{"formula": "wurtzite-phase AlN(0001) layer between two platinum (111) contacts held at the same potential", "case": "8 cation planes thick, fcc Pt strained to fit the film, abrupt single-domain model, with 2/3 N added for each outermost cation at its top interface, polarized toward the top interface, planes counted from the interface that the polarization points away from", "xc": "r2SCAN+rVV10", "remark": "not checked against measurements; an electrode reconstructed", "PDOS of cation plane 7 at the Fermi level [per eV per cation]": 0.00077, "PDOS of cation plane 8 at the Fermi level [per eV per cation]": 0.0055}
{"formula": "wurtzite-phase Al0.67Sc0.33N(0001) layer between two molybdenum (110) contacts held at the same potential", "case": "8 cation planes thick, ordered alloy with zigzag chains of the rarer cation, bcc Mo strained to fit the film, single domain, with Si in place of all the outermost cations at its top interface, polarized toward the top interface, planes counted from the interface that the polarization points away from", "xc": "r2SCAN+rVV10", "remark": "not checked against measurements", "PDOS of cation plane 7 at the Fermi level [per eV per cation]": 0.0064, "PDOS of cation plane 8 at the Fermi level [per eV per cation]": 0.051}